First-principles data

compound  symmetry  case  functional  remark  isotropic ⁷⁵As hyperfine coupling a [MHz]  axial ⁷⁵As hyperfine coupling b (A∥ = a + 2b) [MHz]
zinc-blende GaAs  F-43m, no. 216  arsenic–gallium divacancy, charge -1, spin 1/2, about Cs symmetry, nucleus: As with 4 Ga at 2.45 to 2.46 Å, 6.21 Å from the atom with the most spin, mean of 2 alike  HSE06  this charge is never the stable one; the isotropic part lacks core polarization; in a test radical the isotropic part was over 25% off the all-electron value  30.2  4.51
diamond cubic Si  -  interstitial As atom, charge 0, spin 1/2, about Cs symmetry, nucleus: As with 3 Si at 2.27 to 2.71 Å, part of the defect and with the most spin  DD-PBE0 on HSE06 geometries  the isotropic part lacks core polarization  -8.59  133
4H-SiC  -  As-on-Si substitution next to an interstitial H atom, 4H polytype, charge +1, spin 1/2, on the quasi-cubic site of Si, about Cs symmetry, nucleus: As with 3 C at 1.92 Å, part of the defect and with the most spin  PBEsol on HSE06 geometries  this charge is never the stable one; the isotropic part lacks core polarization; in a test radical the isotropic part was over 25% off the all-electron value  1418  131
monoclinic HfO2  -  As-on-Hf substitution, charge 0, spin 1/2, about C1 symmetry, nucleus: As with 3 O at 1.79 to 1.81 Å, part of the defect and with the most spin  r²SCAN on HSE06 geometries  this charge is never the stable one; the isotropic part lacks core polarization; in a test radical the isotropic part was over 25% off the all-electron value  4694  81.0